DFT results

amorphous Ga2O3, Ga atom (bonded to 4 O; 3.73 Å from the defect) at interstitial H (charge -1; as a hydroxyl; nearest metals Ga at 2.4 Å, Ga at 2.4 Å, Ga at 2.9 Å, Ga at 3.3 Å and Ga at 3.4 Å)
functional: HSE06 on r²SCAN geometries
remark: such values missed their lab check; a learned potential made the glass; metals trap two of the electrons; includes a lasting rearrangement of the glass
quadrupole coupling C_Q of ⁷¹Ga: -8.4 MHz

amorphous In-Ga oxide (In:Ga = 1:1), Ga atom (bonded to 4 O; to 5 O without the defect; 3.67 Å from the defect) at an O vacancy holding one H (charge +1; as H on metal; the missing O was bonded to 3 In and 1 Ga; nearest metals In at 2.5 Å, In at 2.5 Å, In at 2.7 Å, Ga at 2.7 Å and In at 3.0 Å)
functional: LAK on r²SCAN geometries
remark: such values missed their lab check; a learned potential made the glass; includes a lasting rearrangement of the glass; the sign means little, as η is near 1
quadrupole coupling C_Q of ⁷¹Ga: -16.2 MHz

amorphous oxide with a metal composition of In:Ga:Zn = 1:3:6, Ga atom (bonded to 4 O; 2.59 Å from the defect) at interstitial H (charge -1; as a hydroxyl; nearest metals Zn at 2.3 Å, Zn at 2.5 Å, Ga at 2.6 Å, Ga at 2.6 Å and Zn at 2.7 Å)
functional: r2SCAN
remark: such values missed their lab check; a learned potential made the glass; it may ionize in a larger cell; metals trap two of the electrons, and in HSE06 such forms are almost never as stable as charge +1
quadrupole coupling C_Q of ⁷¹Ga: -18.1 MHz
field-gradient asymmetry η: 0.89

amorphous In-Ga oxide (In:Ga = 1:5), Ga atom (bonded to 5 O; 3.38 Å from the defect) at interstitial H (charge -1; as H on metal; nearest metals Ga at 1.6 Å, Ga at 2.1 Å, In at 2.9 Å, Ga at 3.0 Å and Ga at 3.0 Å)
functional: r2SCAN
remark: such values missed their lab check; a learned potential made the glass; usually not the lowest form at this charge
quadrupole coupling C_Q of ⁷¹Ga: -21.6 MHz
field-gradient asymmetry η: 0.89

amorphous oxide with a metal composition of In:Ga:Zn = 2:3:1, Ga atom (bonded to 4 O; 2.82 Å from the defect) at interstitial H (charge +1; as a hydroxyl; nearest metals Ga at 2.5 Å, In at 2.6 Å, Zn at 2.7 Å, In at 2.8 Å and Ga at 2.8 Å)
functional: HSE06 on r²SCAN geometries
remark: such values missed their lab check; a learned potential made the glass; the sign means little, as η is near 1
quadrupole coupling C_Q of ⁷¹Ga: -22.3 MHz

non-crystalline In-Ga oxide of metal composition In:Ga = 1:2, Ga atom (bonded to 4 O; to 5 O without the defect; 2.29 Å from the defect) at an O vacancy (charge 0; the missing O was bonded to 1 In and 3 Ga; nearest metals Ga at 1.6 Å, Ga at 1.7 Å, Ga at 2.3 Å, In at 2.7 Å and Ga at 3.2 Å)
functional: LAK on r²SCAN geometries
remark: such values missed their lab check; a learned potential made the glass
quadrupole coupling C_Q of ⁷¹Ga: 31.6 MHz

amorphous oxide with a metal composition of In:Ga:Zn = 1:4:1, Ga atom (bonded to 4 O; 2.39 Å from the defect) at interstitial H (charge +1; as a hydroxyl; nearest metals Ga at 2.3 Å, Ga at 2.4 Å, Zn at 2.5 Å, Zn at 2.6 Å and Ga at 3.1 Å)
functional: HSE06 on r²SCAN geometries
remark: such values missed their lab check; a learned potential made the glass
quadrupole coupling C_Q of ⁷¹Ga: -7.8 MHz

amorphous oxide with a metal composition of In:Ga:Zn = 1:2:1, Ga atom (neighbours O at 1.79, 1.80, 1.88 and 1.90 Å; nearest metal Ga at 3.12 Å; 2.42 Å from the defect) at interstitial H (charge +1; as a hydroxyl; nearest metals Ga at 2.4 Å, Ga at 2.5 Å, Zn at 2.9 Å, In at 3.1 Å and Ga at 3.2 Å)
functional: HSE06 on r²SCAN geometries
remark: such values missed their lab check; a learned potential made the glass
quadrupole coupling C_Q of ⁷¹Ga: 15.2 MHz
field-gradient asymmetry η: 0.86

non-crystalline Ga-Zn oxide of metal composition Ga:Zn = 5:1, Ga atom (neighbours O at 1.85, 1.86 and 1.88 Å; H at 1.55 Å; nearest metal Zn at 2.98 Å; 1.55 Å from the defect) at interstitial H (charge -1; as H on metal; nearest metals Ga at 1.5 Å, Zn at 2.0 Å, Ga at 3.0 Å, Ga at 3.3 Å and Ga at 3.3 Å)
functional: r2SCAN
remark: such values missed their lab check; a learned potential made the glass; usually not the lowest form at this charge; includes a lasting rearrangement of the glass
quadrupole coupling C_Q of ⁷¹Ga: -24.4 MHz
field-gradient asymmetry η: 0.25

amorphous In-Ga-Zn oxide (In:Ga:Zn = 3:1:1), Ga atom (bonded to 4 O at 1.80 to 1.92 Å), defect-free, quenched sample 7
functional: r²SCAN with semicore states
remark: such values missed their lab check; a learned potential made the glass
quadrupole coupling C_Q of ⁷¹Ga: 26.3 MHz

amorphous Ga-Zn oxide (Ga:Zn = 1:2), Ga atom (with a share of the trapped electrons; neighbours O at 1.91 and 1.93 Å; nearest metal Zn at 2.57 Å; 2.3 Å from the defect) at an O vacancy holding one H (charge -1; as H on metal; the missing O was bonded to 1 Ga and 3 Zn; nearest metals Zn at 1.8 Å, Zn at 1.9 Å, Ga at 2.3 Å, Zn at 2.4 Å and Zn at 3.3 Å)
functional: HSE06 on r²SCAN geometries
remark: such values missed their lab check; a learned potential made the glass; metals trap two of the electrons, and in HSE06 such forms are almost never as stable as charge +1; includes a lasting rearrangement of the glass
quadrupole coupling C_Q of ⁷¹Ga: 48.8 MHz
field-gradient asymmetry η: 0.84

non-crystalline Ga-Zn oxide of metal composition Ga:Zn = 1:1, Ga atom (bonded to 4 O; 3.22 Å from the defect) at an O vacancy holding one H (charge +1; as H on metal; the missing O was bonded to 1 Ga and 2 Zn; nearest metals Zn at 1.6 Å, Zn at 1.9 Å, Ga at 2.8 Å, Ga at 3.2 Å and Ga at 3.4 Å)
functional: r2SCAN
remark: such values missed their lab check; a learned potential made the glass; includes a lasting rearrangement of the glass
quadrupole coupling C_Q of ⁷¹Ga: 15.6 MHz
field-gradient asymmetry η: 0.72

non-crystalline Ga-Zn oxide of metal composition Ga:Zn = 2:1, Ga atom (bonded to 4 O at 1.83 to 1.87 Å) (the lower in coupling of 2 such), pristine, quenched model 3
functional: r²SCAN with semicore states
remark: such values missed their lab check; a learned potential made the glass
quadrupole coupling C_Q of ⁷¹Ga: -18.2 MHz

amorphous oxide with a metal composition of In:Ga:Zn = 3:2:1, Ga atom (with a share of the trapped electrons; neighbours O at 1.85, 1.89 and 2.02 Å; nearest metal In at 2.63 Å; 1.53 Å from the defect) at an O vacancy (charge 0; the missing O was bonded to 1 In and 2 Ga; nearest metals Ga at 1.5 Å, In at 1.9 Å, Ga at 2.2 Å, Ga at 3.4 Å and Ga at 3.5 Å)
functional: LAK on r²SCAN geometries
remark: such values missed their lab check; a learned potential made the glass; the sign means little, as η is near 1
quadrupole coupling C_Q of ⁷¹Ga: -22.4 MHz
field-gradient asymmetry η: 0.96

amorphous In-Ga oxide (In:Ga = 3:1), Ga atom (bonded to 4 O at 1.81 to 1.88 Å), defect-free, quenched sample 5
functional: LAK on r²SCAN geometries
remark: such values missed their lab check; a learned potential made the glass
quadrupole coupling C_Q of ⁷¹Ga: 13.9 MHz

amorphous oxide with a metal composition of In:Ga:Zn = 1:3:2, Ga atom (bonded to 4 O; 3.71 Å from the defect) at an O vacancy (charge 0; the missing O was bonded to 2 Ga and 1 Zn; nearest metals Ga at 1.5 Å, Ga at 1.6 Å, Zn at 1.9 Å, Ga at 3.5 Å and Zn at 3.5 Å)
functional: LAK on r²SCAN geometries
remark: such values missed their lab check; a learned potential made the glass
quadrupole coupling C_Q of ⁷¹Ga: -18.9 MHz

amorphous Ga-Zn oxide (Ga:Zn = 1:5), Ga atom (neighbours O at 1.84, 1.85 and 1.87 Å; H at 1.62 Å; nearest metal Zn at 2.95 Å; 1.62 Å from the defect) at an O vacancy holding two H (charge 0; as two H on metals; the missing O was bonded to 2 Ga and 1 Zn; nearest metals Ga at 1.8 Å, Zn at 2.0 Å, Ga at 2.8 Å, Zn at 3.2 Å and Zn at 3.3 Å)
functional: HSE06 on r²SCAN geometries
remark: such values missed their lab check; a learned potential made the glass; includes a lasting rearrangement of the glass
quadrupole coupling C_Q of ⁷¹Ga: -6.8 MHz
field-gradient asymmetry η: 0.62